a collision-limit estimate on r2SCAN-D4//PBE0-D3(BJ) with Lindemann falloff run on gas-phase reaction HfCp2Cl2 → HfCpCl2 + Cp (remark: not checked against measurements) finished: log10 of the upper limit to the rate constant in s⁻¹ at 300 °C in 100 Pa of N2 = -11.7
a collision-limit estimate on PBE0-D3(BJ) with Lindemann falloff run on gas-phase reaction Ti(CH3)Cl3 → TiCl3 + CH3 (remark: not checked against measurements) finished: log10 of the upper limit to the rate constant in s⁻¹ at 300 °C in 100 Pa of N2 = -2.3
a collision-limit estimate on ωB97M(2)//PBE0-D3(BJ) with Lindemann falloff run on the gas-phase reaction AlH(N(CH3)2)2 → Al(N(CH3)2)2 + H (remark: not checked against measurements) finished: log10 of the upper limit to the rate constant in s⁻¹ at 300 °C in 100 Pa of N2 = -16.6
a collision-limit estimate on ωB97M(2)//PBE0-D3(BJ) with Lindemann falloff run on gas-phase reaction Nb(N(CH3)2)5 → Nb(N(CH3)2)4 + N(CH3)2 (remark: not checked against measurements) finished: log10 of the upper limit to the rate constant in s⁻¹ at 300 °C in 100 Pa of N2 = -0.5
a collision-limit estimate on CCSD(T)//PBE0-D3(BJ) with Lindemann falloff run on gas-phase reaction WH2Cp2 → WCp2 + H2 (remark: not checked against measurements; the products need a change of spin) finished: log10 of the upper limit to the rate constant in s⁻¹ at 300 °C in 100 Pa of N2 = 2.0
a collision-limit estimate on PBE0-D3(BJ) with Lindemann falloff run on gas-phase reaction CH2CHNCH2 → CH2CH + CH2N (remark: not checked against measurements) finished: log10 of the upper limit to the rate constant in s⁻¹ at 300 °C in 100 Pa of N2 = -14.5
a collision-limit estimate on r2SCAN-D4//PBE0-D3(BJ) with Lindemann falloff run on gas-phase reaction WOI4 → WI4 + O (remark: not checked against measurements) finished: log10 of the upper limit to the rate constant in s⁻¹ at 300 °C in 100 Pa of N2 = -34.0
a collision-limit estimate on PBE0-D3(BJ) with Lindemann falloff run on gas-phase reaction Al(C2H5)2(CH3) → Al(C2H5)2 + CH3 (remark: not checked against measurements) finished: log10 of the upper limit to the rate constant in s⁻¹ at 300 °C in 100 Pa of N2 = -12.4